Relaxed structures from a DFT study of the etch step (*CH2)(*O)2SiF + HF(g) + NH3(g) → (*O)2SiF2 + *CH3 + NH3(g) (HF breaking the Si-C back bond, with NH3 as the proton's relay; CH2 in place of one of the site's O neighbours) on α-cristobalite SiO2(101) with 4.9 single silanols per nm²

They can include metastable forms and reference structures, such as a clean host or a free molecule. Learned potentials proposed many of the starting structures, and made any amorphous part.

A slab (CF2H21NO62Si32), relaxed in r2SCAN+rVV10 with the first 40 atoms held:
119
Lattice="12.8567 0 0 -2.0524 12.6918 0 0 0 25" pbc="T T F"
H 7.08 2.814 6
H 3.353 5.987 6
H -0.375 9.16 6
H 8.755 12.333 6
H 1.73 0.184 6.474
H 10.859 3.357 6.474
H 7.132 6.53 6.474
H 3.405 9.703 6.474
O 5.86 1.102 7.332
O 2.133 4.275 7.332
O 11.262 7.448 7.332
O 7.535 10.621 7.332
Si 6.589 2.542 7.355
Si 2.862 5.715 7.355
Si -0.866 8.888 7.355
Si 8.264 12.061 7.355
Si 2.254 0.295 7.843
O 9.267 0.518 7.774
Si 11.383 3.467 7.843
O 5.539 3.691 7.774
Si 7.656 6.64 7.843
O 1.812 6.864 7.774
Si 3.929 9.813 7.843
O 10.941 10.037 7.774
O 0 2.816 7.898
O 9.129 5.989 7.898
O 5.402 9.162 7.898
O 1.675 12.335 7.898
Si 5.232 0.017 8.345
O 2.383 1.84 8.29
Si 1.505 3.19 8.345
O 11.512 5.013 8.29
Si 10.634 6.363 8.345
O 7.785 8.186 8.29
Si 6.907 9.536 8.345
O 4.058 11.358 8.29
O 7.806 2.577 8.414
O 4.078 5.75 8.414
O 0.351 8.923 8.414
O 9.481 12.096 8.414
Si 10.773 11.237 8.847
Si 9.105 1.716 8.86
O 10.408 2.673 8.862
Si 5.378 4.891 8.855
O 6.678 5.85 8.862
Si 1.65 8.064 8.852
O 2.953 9.021 8.865
O -0.773 12.185 8.866
O 5.211 0.62 9.845
O 1.564 3.883 9.797
O 10.686 7.038 9.807
O 6.927 10.16 9.832
O 1.463 7.48 10.348
O 10.505 10.669 10.333
O 8.933 1.152 10.371
O 5.214 4.304 10.353
O 0.269 2.142 11.21
O 9.161 5.433 11.183
Si 10.005 6.809 11.242
Si 4.572 0.414 11.313
Si 0.944 3.611 11.252
O 5.492 8.531 11.314
Si 6.279 9.942 11.287
O 1.722 11.702 11.378
O -0.147 4.755 11.594
O 9.016 8.034 11.587
O 5.28 11.17 11.604
O 3.593 1.645 11.668
Si 11.073 10.837 11.837
Si 9.52 1.433 11.868
Si 5.718 4.517 11.88
Si 1.942 7.676 11.882
O -0.347 10.115 11.919
O 11.008 0.81 12.024
O 9.661 3.033 12.114
O 7.2 3.909 12.114
O 3.417 7.063 12.113
O 5.822 6.089 12.237
O -1.567 12.392 12.223
Si 12.56 1.11 12.327
Si 8.741 4.344 12.308
O 2.041 9.235 12.287
O 5.768 0.423 12.407
O 2.109 3.707 12.362
O 11.159 6.759 12.375
Si 4.956 7.443 12.398
O 7.447 9.99 12.408
Si 1.133 10.573 12.385
Si -0.38 5.888 12.728
Si 3.38 2.797 12.8
O 0.895 6.877 12.83
Si 8.769 9.124 12.757
Si 5.027 12.256 12.774
O 4.699 3.738 12.862
O 10.034 10.126 12.859
C 8.478 0.66 13.187
H 9.165 0.101 13.829
H 8.054 1.461 13.804
O -0.087 1.778 13.8
O 8.976 4.989 13.79
O 5.107 8.045 13.902
O 1.087 11.066 13.915
H 0.828 1.79 14.124
H 9.894 4.971 14.1
O -0.744 5.17 14.148
F 4.698 11.4 14.092
O 2.952 2.174 14.222
H 6.013 8.183 14.205
O 8.432 8.374 14.163
H -0.363 4.298 14.302
H 8.761 7.475 14.272
H 1.462 11.914 14.254
H 3.51 1.491 14.671
F 4.278 0.225 15.249
H 3.636 10.402 15.44
H 2.052 10.163 15.826
H 2.629 11.796 15.766
N 2.88 10.709 16.05
H 3.14 10.585 17.021

A slab (CF2H21NO62Si32), relaxed in r2SCAN+rVV10 with the first 40 atoms held:
119
Lattice="12.8567 0 0 -2.0524 12.6918 0 0 0 25" pbc="T T F"
H 7.08 2.814 6
H 3.353 5.987 6
H -0.375 9.16 6
H 8.755 12.333 6
H 1.73 0.184 6.474
H 10.859 3.357 6.474
H 7.132 6.53 6.474
H 3.405 9.703 6.474
O 5.86 1.102 7.332
O 2.133 4.275 7.332
O 11.262 7.448 7.332
O 7.535 10.621 7.332
Si 6.589 2.542 7.355
Si 2.862 5.715 7.355
Si -0.866 8.888 7.355
Si 8.264 12.061 7.355
Si 2.254 0.295 7.843
O 9.267 0.518 7.774
Si 11.383 3.467 7.843
O 5.539 3.691 7.774
Si 7.656 6.64 7.843
O 1.812 6.864 7.774
Si 3.929 9.813 7.843
O 10.941 10.037 7.774
O 0 2.816 7.898
O 9.129 5.989 7.898
O 5.402 9.162 7.898
O 1.675 12.335 7.898
Si 5.232 0.017 8.345
O 2.383 1.84 8.29
Si 1.505 3.19 8.345
O 11.512 5.013 8.29
Si 10.634 6.363 8.345
O 7.785 8.186 8.29
Si 6.907 9.536 8.345
O 4.058 11.358 8.29
O 7.806 2.577 8.414
O 4.078 5.75 8.414
O 0.351 8.923 8.414
O 9.481 12.096 8.414
Si 1.651 8.064 8.836
Si 9.102 1.716 8.861
O 10.407 2.671 8.863
Si 5.378 4.894 8.851
O 6.68 5.848 8.863
O 2.951 9.022 8.864
Si 10.778 11.237 8.854
O -0.775 12.193 8.862
O 5.243 0.632 9.837
O 1.532 3.865 9.814
O 10.688 7.022 9.814
O 6.912 10.173 9.827
O 1.472 7.411 10.3
O 8.895 1.16 10.368
O 5.192 4.332 10.358
O 10.582 10.661 10.35
O 9.149 5.466 11.244
Si 4.581 0.448 11.293
O 0.235 2.195 11.308
Si 0.93 3.649 11.292
Si 10.013 6.833 11.258
O 5.503 8.539 11.318
Si 6.275 9.96 11.291
O 1.657 11.785 11.343
O 3.632 1.72 11.598
O 9.045 8.079 11.572
O 5.258 11.169 11.625
O -0.122 4.823 11.655
Si 1.998 7.704 11.796
Si 9.484 1.42 11.867
Si 5.732 4.544 11.87
Si -1.741 10.86 11.869
O 10.969 0.78 11.962
O 2.145 9.286 12.027
O 9.642 3.02 12.133
O 7.195 3.888 12.06
O 3.442 7.032 12.074
O -0.294 10.177 12.056
O -1.574 12.427 12.225
Si 8.731 4.333 12.321
O 5.866 6.108 12.254
O 5.746 0.439 12.417
Si 12.494 1.109 12.353
O 2.126 3.742 12.385
O 11.167 6.785 12.391
Si 4.977 7.453 12.402
O 7.461 10.016 12.391
Si 1.244 10.587 12.357
Si 3.409 2.829 12.751
Si -0.328 5.999 12.753
O 0.933 7.009 12.799
Si 8.784 9.157 12.754
Si 4.992 12.244 12.808
O 4.701 3.798 12.876
O 10.06 10.141 12.868
C 8.456 0.648 13.195
H 9.151 0.085 13.827
H 8.053 1.451 13.823
O 9.005 4.876 13.832
O 12.568 1.697 13.865
O 5.164 8.006 13.909
O 1.506 11.049 13.882
H 8.767 5.786 14.042
F 4.626 11.419 14.117
H 0.593 1.814 14.239
O 3.037 2.129 14.175
O 8.52 8.361 14.15
O -0.39 5.421 14.275
H 4.4 8.484 14.311
H 3.497 1.319 14.414
H 1.994 10.388 14.41
H 11.708 4.873 14.501
H 2.808 5.997 14.491
H 7.604 8.387 14.452
F 2.869 8.832 14.906
H 2.57 7.717 15.103
H 1.363 6.256 15.203
N 2.353 6.492 15.254
H 2.734 6.147 16.128

A slab (CFH17O62Si32), relaxed in r2SCAN+rVV10 with the first 40 atoms held:
113
Lattice="12.8567 0 0 -2.0524 12.6918 0 0 0 25" pbc="T T F"
H 7.08 2.814 6
H 3.353 5.987 6
H -0.375 9.16 6
H 8.755 12.333 6
H 1.73 0.184 6.474
H 10.859 3.357 6.474
H 7.132 6.53 6.474
H 3.405 9.703 6.474
O 5.86 1.102 7.332
O 2.133 4.275 7.332
O 11.262 7.448 7.332
O 7.535 10.621 7.332
Si 6.589 2.542 7.355
Si 2.862 5.715 7.355
Si -0.866 8.888 7.355
Si 8.264 12.061 7.355
Si 2.254 0.295 7.843
O 9.267 0.518 7.774
Si 11.383 3.467 7.843
O 5.539 3.691 7.774
Si 7.656 6.64 7.843
O 1.812 6.864 7.774
Si 3.929 9.813 7.843
O 10.941 10.037 7.774
O 0 2.816 7.898
O 9.129 5.989 7.898
O 5.402 9.162 7.898
O 1.675 12.335 7.898
Si 5.232 0.017 8.345
O 2.383 1.84 8.29
Si 1.505 3.19 8.345
O 11.512 5.013 8.29
Si 10.634 6.363 8.345
O 7.785 8.186 8.29
Si 6.907 9.536 8.345
O 4.058 11.358 8.29
O 7.806 2.577 8.414
O 4.078 5.75 8.414
O 0.351 8.923 8.414
O 9.481 12.096 8.414
Si 1.65 8.067 8.85
Si 10.776 11.237 8.849
Si 9.101 1.714 8.86
O 10.407 2.669 8.864
Si 5.378 4.893 8.853
O 6.679 5.849 8.863
O 2.954 9.021 8.865
O -0.774 12.188 8.865
O 5.26 0.631 9.837
O 1.534 3.853 9.816
O 10.683 7.019 9.814
O 6.939 10.17 9.826
O 10.547 10.651 10.337
O 8.883 1.144 10.362
O 5.19 4.328 10.357
O 1.457 7.511 10.354
O 9.181 5.422 11.242
Si 4.589 0.385 11.277
O 0.229 2.159 11.293
Si 0.933 3.614 11.293
Si 10.033 6.799 11.266
O 5.538 8.48 11.269
Si 6.297 9.911 11.275
O 1.729 11.673 11.257
O 3.595 1.607 11.612
O 9.04 8.028 11.593
O 5.254 11.097 11.612
O -0.115 4.786 11.654
Si 11.086 10.839 11.849
O 10.962 0.731 11.94
Si 9.479 1.378 11.862
Si 5.72 4.49 11.88
Si 1.968 7.691 11.878
O 7.201 3.87 12.047
O -0.319 10.14 11.994
O 9.635 2.972 12.148
O 3.446 7.068 12.056
O -1.581 12.396 12.221
Si 12.483 1.082 12.341
Si 8.739 4.298 12.32
O 5.824 6.049 12.311
O 2.086 9.253 12.308
Si 1.189 10.598 12.337
O 5.74 0.356 12.417
O 2.135 3.669 12.374
O 11.193 6.765 12.384
Si 4.986 7.424 12.373
O 7.457 9.964 12.401
Si 3.398 2.741 12.757
Si -0.336 5.926 12.794
O 0.94 6.919 12.847
Si 8.788 9.113 12.767
Si 4.996 12.176 12.791
O 4.715 3.678 12.85
O 10.056 10.11 12.864
C 8.452 0.583 13.187
H 9.156 0.024 13.813
H 8.045 1.381 13.819
O 9.015 4.835 13.832
O 1.31 11.358 13.778
O 12.522 1.663 13.853
O 5.242 8.037 13.865
H 8.777 5.741 14.056
H 4.831 8.881 14.078
F 4.634 11.299 14.083
H 0.521 1.908 14.223
O 3.041 2.023 14.171
O 8.543 8.347 14.181
H 3.341 1.114 14.281
O -0.503 5.297 14.27
H 11.528 4.833 14.447
H 7.618 8.301 14.452
H 1.188 10.836 14.573

A slab (CF2H21NO62Si32), relaxed in r2SCAN+rVV10 with the first 40 atoms held:
119
Lattice="12.8567 0 0 -2.0524 12.6918 0 0 0 25" pbc="T T F"
H 7.08 2.814 6
H 3.353 5.987 6
H -0.375 9.16 6
H 8.755 12.333 6
H 1.73 0.184 6.474
H 10.859 3.357 6.474
H 7.132 6.53 6.474
H 3.405 9.703 6.474
O 5.86 1.102 7.332
O 2.133 4.275 7.332
O 11.262 7.448 7.332
O 7.535 10.621 7.332
Si 6.589 2.542 7.355
Si 2.862 5.715 7.355
Si -0.866 8.888 7.355
Si 8.264 12.061 7.355
Si 2.254 0.295 7.843
O 9.267 0.518 7.774
Si 11.383 3.467 7.843
O 5.539 3.691 7.774
Si 7.656 6.64 7.843
O 1.812 6.864 7.774
Si 3.929 9.813 7.843
O 10.941 10.037 7.774
O 0 2.816 7.898
O 9.129 5.989 7.898
O 5.402 9.162 7.898
O 1.675 12.335 7.898
Si 5.232 0.017 8.345
O 2.383 1.84 8.29
Si 1.505 3.19 8.345
O 11.512 5.013 8.29
Si 10.634 6.363 8.345
O 7.785 8.186 8.29
Si 6.907 9.536 8.345
O 4.058 11.358 8.29
O 7.806 2.577 8.414
O 4.078 5.75 8.414
O 0.351 8.923 8.414
O 9.481 12.096 8.414
Si 1.645 8.063 8.847
Si 10.778 11.238 8.846
Si 9.105 1.715 8.862
O 10.407 2.672 8.863
Si 5.377 4.892 8.857
O 6.679 5.849 8.863
O 2.952 9.017 8.867
O -0.772 12.189 8.864
O 1.564 3.894 9.788
O 10.666 7.03 9.813
O 6.953 10.153 9.835
O 5.215 0.615 9.85
O 1.412 7.471 10.33
O 10.552 10.667 10.336
O 8.93 1.138 10.37
O 5.203 4.329 10.365
O 0.271 2.138 11.182
Si 0.942 3.607 11.239
O 9.19 5.415 11.229
Si 4.591 0.387 11.321
Si 10.019 6.802 11.268
O 5.509 8.493 11.279
Si 6.315 9.897 11.286
O 1.756 11.665 11.374
O -0.153 4.737 11.596
O 9.032 8.022 11.633
O 5.293 11.107 11.616
O 3.603 1.601 11.704
Si 1.946 7.627 11.846
Si -1.746 10.855 11.842
Si 9.523 1.4 11.869
Si 5.715 4.507 11.895
O 11.021 0.792 12.005
O 3.425 6.992 11.968
O -0.314 10.126 11.977
O 9.646 2.997 12.133
O 7.196 3.89 12.087
O -1.527 12.412 12.215
Si 12.569 1.114 12.309
O 2.12 3.696 12.335
Si 8.734 4.315 12.329
O 5.811 6.067 12.317
O 2.077 9.182 12.27
O 5.793 0.378 12.412
O 11.197 6.762 12.374
Si 4.934 7.419 12.354
O 7.453 9.924 12.433
Si 1.194 10.533 12.393
Si -0.365 5.868 12.738
Si 3.375 2.785 12.8
O 0.932 6.833 12.827
Si 8.822 9.127 12.802
Si 5.042 12.199 12.779
O 4.704 3.706 12.866
O 10.046 10.177 12.85
C 8.504 0.588 13.193
H 9.209 0.013 13.802
H 8.102 1.379 13.838
O -0.089 1.798 13.776
O 8.901 4.92 13.83
O 5.053 8.043 13.854
H 4.952 8.995 13.936
O 1.274 11.007 13.935
H 0.826 1.821 14.104
H 9.806 5.046 14.145
F 4.685 11.309 14.082
O 2.904 2.2 14.228
O -0.722 5.153 14.157
H 1.531 11.907 14.225
H -0.39 4.257 14.285
O 8.725 8.46 14.27
H 8.196 7.663 14.366
H 3.468 1.552 14.709
F 4.304 0.327 15.281
H 2.44 10.312 15.613
H 2.628 12.023 15.873
H 3.925 10.786 16.164
N 2.927 10.929 16.264
H 2.636 10.731 17.213
